Calculated properties

[HSE06 hybrid DFT] Mn2FePdNi2 (110) surface in P4mm, 7.7 Å film (remark: doubtful: the cells may be in different spin or electronic states, so their differences needn't come from the stated change): work function = 4.11 eV
[WC] Au3Sn2Bi (010) surface in P2_1/m, 6.3 Å film: work function = 4.35 eV
[r2SCAN meta-GGA] AgZn4 (001) surface in C2/m, 16.5 Å film: work function = 4.19 eV
[PBEsol+SOC] Co4Ni3 (110) surface in Immm, 4.0 Å film: work function = 5.14 eV
[r2SCAN meta-GGA] NiAuSnSb, film, in (11-20) orientation,, about 10 Å thick (on the ordered crystal's own axes), with Pb for the outermost Sn: work function = 4.36 eV
[HSE12] La2AgCu (010) surface in Pmn2_1, 22.4 Å film: work function = 2.42 eV
[DFT (PBEsol)] PdAu2Sn6 in C2/m, (100) surface, 10.1 Å film: work function = 4.42 eV
[TM] Au3Ag2In in P2/m, (001) surface, 6.4 Å film (remark: doubtful: the k-mesh, or the interpolation on it, may be too coarse): work function = 4.49 eV
[TASK] BaB6 (311) surface in Pm-3m, 6.4 Å film: work function = 2.96 eV; vs expt.: BaB6 (Pm-3m): work function 3.45 eV (Richardson constant 16 A/cm2K2)
[r2SCAN+rVV10] Co3Pt2Al (101) surface in P4/mmm, 10.4 Å film: work function = 4.70 eV
[DFT-LDA] BaCaAs2 (11-20) surface in P-6m2, 11.8 Å film: work function = 3.01 eV
[HSE06 hybrid DFT] Ba2La4As3N2 (101) surface in I4/mmm, 4.8 Å film: work function = 2.12 eV